First-principles data

crystal & symmetry & system & method & average outward movement of the atoms coordinating the defect site [Å] & maximum host-atom displacement [Å] \\
\hline
Pd₃Ni₂ & C2/c & Ni_Pd⁰ defect (next to 6 Ni and 6 Pd), periodic cell with 30 atoms & DFT-PBEsol & -0.044 & 0.066 \\
CdZn3S2Te2 & Pm & neutral Te-on-Cd antisite, 32-atom cell & DFT-HSE06 & 0.148 & 0.415 \\
HfVAl₂ & P4/mmm & Va_V⁰ defect, periodic cell with 32 atoms & DFT-r2SCAN & 0.019 & 0.044 \\
HfZr₃V₂N₆ & P1̄ & Va_Zr⁰ defect (site 2 of 2), periodic cell with 24 atoms & DFT-r2SCAN & 0.069 & 0.231 \\
Y4Ir4Ga & C2/m & neutral Y vacancy (7-fold site), 27-atom cell & DFT-r2SCAN & 0.104 & 0.305 \\
Pd2Ni3GeSi3 & Amm2 & neutral Ge vacancy, 36-atom cell & DFT-r2SCAN & 0.007 & 0.372 \\
Ba2MoO4 & I4/mmm & neutral Mo vacancy, 35-atom cell & DFT-r2SCAN & 0.236 & 0.406 \\
HgZn₂S₃ & Pmm2 & Va_S⁰ defect (site 3 of 4), periodic cell with 48 atoms & DFT-r2SCAN & -0.212 & 0.817 \\
RaB₂SnO₆ & R3̄ & Va_Ra⁰ defect, periodic cell with 40 atoms & DFT-r2SCAN & 0.032 & 0.099 \\
Hf₂Ti₃Rh & R3̄m & Va_Hf⁰ defect, periodic cell with 24 atoms & DFT-r2SCAN & 0.056 & 0.099 \\
Sc₄PS₄ & I4/m & Va_Sc⁰ defect, periodic cell with 36 atoms & DFT-r2SCAN & 0.056 & 0.101 \\
WMoSn & I4/mmm & Va_Sn⁰ defect, periodic cell with 30 atoms & DFT-r2SCAN & -0.049 & 0.149 \\
Sc3C2Sb & P63/mmc & neutral Sc vacancy (3-fold site), 36-atom cell & DFT-r2SCAN & 0.181 & 0.197 \\
Fe4PdNi7 & P-1 & neutral Pd-on-Fe antisite (next to 3 Fe, 8 Ni and 1 Pd), 24-atom cell & DFT-r2SCAN & 0.037 & 0.085 \\
Hf₂ZnC & R3̄m & Va_C⁰ defect, periodic cell with 28 atoms & DFT-r2SCAN & 0.060 & 0.060 \\
Li₂CdGe & Fm3̄m & Va_Li⁰ defect, periodic cell with 32 atoms & DFT-r2SCAN & -0.229 & 0.445 \\
Zr₅TaZn₄ & P4/mmm & Ta_Zn⁰ defect (next to 6 Zn and 8 Zr), periodic cell with 40 atoms & DFT-r2SCAN & 0.001 & 0.045 \\
W₄STe₇ & Cm & Te_W⁰ defect (site 3 of 4), periodic cell with 24 atoms & r2SCAN+rVV10 & 0.284 & 0.665 \\
Si6C5Ge & C222 & neutral Si-on-Ge antisite, 48-atom cell & DFT-r2SCAN & -0.016 & 0.017 \\
NbFeIrAl & F4̄3m & Va_Ir⁰ defect, periodic cell with 32 atoms & DFT-PBEsol & -0.105 & 0.167 \\
WMo₃Se₆Te₂ & Cm & Te_Se⁰ defect (site 6 of 6), periodic cell with 24 atoms & r2SCAN+rVV10 & 0.052 & 0.057 \\
CaZnPH & P6₃mc & Va_Zn⁰ defect, periodic cell with 32 atoms & DFT-r2SCAN & 0.191 & 0.191 \\
Rb₂MgCdF₆ & P4/mmm & Va_Cd⁰ defect, periodic cell with 40 atoms & DFT-r2SCAN & 0.124 & 0.181 \\
GaAl₅As₅Sb & P3m1 & Al_Ga⁰ defect, periodic cell with 48 atoms & DFT-r2SCAN & -0.001 & 0.007 \\